[HSE06] ordered CaBiO2I0.5Br0.5 [Pm] (remark: doubtful: it includes the strain energy of another functional's geometry): alloy formation enthalpy from the Cmcm parent compounds CaBiO2I and CaBiO2Br = 2.771 meV per atom
[PBEsol] Nb2RhAu2 [Immm], (001) surface, 14.3 Å film: WF = 5.08 eV
[r²SCAN] Au2Ag6Sb [Immm]: lattice parameter a = 3.026 Å, b-axis lattice constant = 8.795 Å, lattice parameter c = 12.40 Å, mass density = 11.70 g/cm^3, mean nearest-neighbor separation = 2.871 Å, minimum interatomic distance = 2.832 Å
[r²SCAN] Nb4W5 [I4/mmm], (100) surface, 4.8 Å film: density of states within about 0.2 eV of the Fermi energy = 1.323 states/eV per atom
[HSE06] HfZrO4 [I41md], Ta substituting for Hf, 1 in 4 (remark: doubtful): substitutional energy = 3.41 eV
[LDA] Mn2Ge [I4/mmm], (001) surface, 12.3 Å film: WF = 3.73 eV
[PBEsol] Cd2HgS2Se [Imm2], As substituting for Se, 1 in 5 (remark: doubtful: the moment doesn't fit the electron count, so bands are partly filled on this k-mesh): M_tot per cell = 0.832 μB, largest atomic spin magnetic moment = 0.154 μB
[PBEsol] Cu2Ba2O3, slab model of the (100) surface, about 13 Å thick, orientation given in the ordered crystal's axes, with strontium in place of the outermost barium: electron affinity = 2.27 eV
[HSEsol] TaZrCrC3 [Imm2], (010) facet, 6.7 Å slab: total magnetic moment per atom = 0.43 Bohr magnetons per atom
[TASK] Sr3Ta4O12 [Im-3], neutral O vacancy, 38-atom cell: density of states within about 0.4 eV of the Fermi energy = 0.187 states/eV per atom
[BEEF-vdW] ScAlO3 perovskite [Pnma], Ca substituting for Sc, 1 in 8 (remark: doubtful: the moment doesn't fit the electron count, so bands are partly filled on this k-mesh): M_tot per cell = 0.550 μB, largest atomic spin magnetic moment = 0.066 μB
[mBEEF] InLiSe2 [R-3m], (10-10) facet, 6.7 Å slab: calculated bandgap = 1.77 eV; vs experimental value: bulk InLiSe2 (Pna21): band gap = 2.85 eV
[PBEsol] HfTiCrN3 [Cm]: density of states within about 0.4 eV of the Fermi energy = 0.414 states/eV per atom, near-EF spin polarization = -17.58 %, largest atomic spin magnetic moment = 1.678 μB
[LDA] PbNa2I4 [Cmmm], antimony atom occupying a lead lattice site, substituted fraction x = 1/4 (remark: doubtful): M_tot per cell = 0.387 μB, largest atomic spin magnetic moment = 0.116 μB
[PBEsol] Rb4KF5 [I4/m]: effective mass of electrons = 0.48 mₑ
[MS1] FeSc2Mg [P4/mmm], (110) facet, 4.4 Å slab: WF = 3.18 eV